Q: What does PET-OMat-S (machine-learned potential) give for FePt2CuO4 (C2/m) (remark: doubtful: it relaxed to a cell whose proportions differ from the given one's by over 8%; without LO-TO splitting)?
A: The highest optical phonon frequency at Γ is 623 cm-1.

Task: estimate the HSE06@PBE result for In2AgNaS4 (C2/m) (under 1 GPa).
Answer: calculated band gap 2.03 eV